DFT results

| crystal | space group | case | method | remark | result |
|---|---|---|---|---|---|
| PbCdS2 | P1 | Zn substituting for Cd (site 3 of 3), 1 in 6 | hybrid DFT (HSE06) | - | calculated largest energy gap near the Fermi level 1.575 eV; calculated E_LUMO − E_HOMO 1.575 eV |
| VHfTaC3 | P3m1 | - | MVS | - | average DOS within approximately ±0.4 eV of the Fermi level 0.286 states/eV per atom |
| La2Cu2O5 | Pbam | Au incorporated on the Cu sublattice, substituted fraction x = 1/8 | hybrid DFT (HSE06) | doubtful: it includes the strain energy of another functional's geometry | substitution energy 2.09 eV |
| MnCoPtAl | F-43m | (110) face, thickness t = 4.2 Å | LDA (VWN) | - | magnetization M 1.21 μB per atom |
| Sc2RuNi | Fm-3m | (110) face, thickness t = 4.4 Å | r2SCAN+rVV10 | - | γ_surf 1.92 J m-2 |
| CrTi3C3N | Cm | neutral C vacancy (site 1 of 3), 32-atom simulation cell, with respect to the elemental phases | DFT (PBEsol) | - | defect formation enthalpy ΔHf 0.96 eV |
| Cu2Sn | P4/nmm | Bi incorporated on the Sn sublattice, substituted fraction x = 1/8 | PET-OMAD-S (machine-learned potential) | - | substitution energy 0.41 eV |
| ZrNbN | P4/nmm | (100) surface, 8.2 Å film | r2SCAN+rVV10 | - | work function Φ 3.30 eV |
| ScHfSn | P4/nmm | (100) face, thickness t = 8.4 Å | DFT (PBEsol) | - | γ_surf 1.68 J m-2 |
| TaPtCuZn | F-43m | Fe substituting for Pt, 1 in 8 | DFT (r2SCAN) | - | unit-cell parameter a 6.140 Å; ⟨d⟩ from the doped site to its 8 NNs 2.568 Å; volume change per atom -1.242 % |
| Ca2Mg5Y | I4/mmm | (100) face, thickness t = 10.7 Å | DFT (r2SCAN) | - | γ_surf 0.74 J m-2 |
| Ti2Se | C2/m | - | DFT (PBEsol) | - | average DOS within approximately ±0.4 eV of the Fermi level 0.941 states/eV per atom |